r2SCAN predicts that rhombohedral K2GeTeO6 (R3, rhombohedral) has a formation energy of -1.65 eV/atom.